DFT results

ZrMo2/SiGe(110) contact by DFT-r2SCAN → interfacial energy 0.08 J/m²
yttrium/boron arsenide (110) contact by DFT-r2SCAN → interfacial energy -2.73 J/m²
scandium diboride/zinc sulfide (001) contact by DFT-r2SCAN → interfacial energy 0.54 J/m²
Ta2Se/InGaP2(001) contact by DFT-r2SCAN → interfacial energy -0.18 J/m²
zirconium nitride/H-terminated diamond(001) contact by DFT-r2SCAN → interfacial energy 1.55 J/m²
MgCu2/indium phosphide (110) contact by DFT-r2SCAN → interfacial energy 0.40 J/m²
PtZn/zinc oxide (000-1) contact by DFT-r2SCAN → interfacial energy 1.39 J/m²
silver/silicon(110) contact by DFT-r2SCAN → interfacial energy 0.92 J/m²